r²SCAN run on Pd₅Si (11-1) in C2/m finished: workfunction = 4.67 eV
r²SCAN run on Ti₃Mo₂Si₃ in Amm2, NSP calculation finished: E_form = -0.62 eV/atom
r²SCAN run on Pb₃SnTe₄ in R-3m, carriers: holes, per-atom: 0.1 finished: superconducting Tc at 0.1 holes/atom (r2SCAN) = 10.6 K, superconducting Tc from an anisotropic r2SCAN calculation at a hole concentration of 0.1 per atom = 10.9 K, EPC constant λ at a p-type doping level of 0.1 holes/atom (r2SCAN) = 1.62, ω_log (r2SCAN, 0.1 holes/atom) = 6.7 meV
r²SCAN+rVV10 run on Ca₂Ni₂Cu in Immm finished: ρ = 4.83 g/cm3, decomposition energy ΔEd (compound minus competing phases) = 17 meV atom⁻¹, cohesive energy of the solid = 3.76 eV/atom, electronic density of states at the Fermi level N(EF) = 0.45 per eV per atom
r²SCAN run on Rb3LaF6 in P21/c finished: bulk modulus = 28 GPa
r²SCAN run on half-Heusler LuNiSb finished: E_form = -0.95 eV/atom
r²SCAN+rVV10 run on CaIn₂P₂ in P6₃/mmc finished: largest eigenvalue of κ_lat (r2SCAN, phonon BTE, T = 300 K) = 6.91 W m⁻¹ K⁻¹
r²SCAN+U run on ZnTiV(PO₄)₃ in R3c finished: shear modulus = 52 GPa, modulus of elasticity = 140 GPa
a photodiode's simulation (drift-diffusion, with HSE06's gap and carriers and r²SCAN+rVV10's spectrum) run on Cd₅Se₄S in P3m1 finished: photodiode 3 dB bandwidth = 10.79 GHz, bandwidth × quantum efficiency = 1.30 GHz, saturation current density J_sat = 2677.1 A/cm², quantum efficiency under 850 nm illumination = 12 %
r²SCAN run on Y₃Rh₆Ga₅ (021) in Pmmn finished: workfunction = 4.00 eV
r²SCAN run on Ti6CSe2 in P-62m finished: ratio of the second-largest to the largest principal plasma energy = 0.86, solar absorptivity of a planar surface = 41 %, daylight transmittance at a film thickness of 200 nm = 0.00 %, plasmonic quality factor −ε1/ε2 at 555 nm = 0.13, reflectivity R(λ = 555 nm) = 58 %, difference in %R between polarizations (λ = 555 nm) = 1 points
r²SCAN run on InNb₃O₉ in P2₁ finished: computed bandgap energy = 3.28 eV